a-GaZnO (Ga:Zn = 1:5), Zn atom (bonded to 5 O; 3.95 Å from the defect) at an O vacancy holding one H (charge -1; as H on metal; the missing O was bonded to 2 Ga and 1 Zn; nearest metals Ga at 1.6 Å, Zn at 2.0 Å, Ga at 2.9 Å, Zn at 3.0 Å and Zn at 3.3 Å); r²SCAN (remark: such values missed their lab check; a learned potential made the glass; metals trap two of the electrons, and in HSE06 such forms are almost never as stable as charge +1); quadrupole coupling C_Q of ⁶⁷Zn 10.3 MHz; field-gradient asymmetry η 0.46